When W2TiMoTe8 (space group Pmm2) is calculated with MS-B86bl (remark: doubtful: it includes the strain energy of another functional's geometry), the heat of formation is -0.23 eV atom⁻¹.

We ran PET-MAD-S 1.6 (machine-learned potential) on LiCd2AlSe4 (space group I-42m) and found that its mean atomic volume is 25.9 Å^3/atom.